Simulation summary

Calculations on a (110)-oriented half-Heusler FeTeTi surface (without spin polarization) with r2SCAN yield a surface energy of 1.63 J/m².
With r2SCAN, we obtain for a (105)-oriented ThCr2Si2-type As2LaNi2 surface (without spin polarization) a work function of 3.17 eV.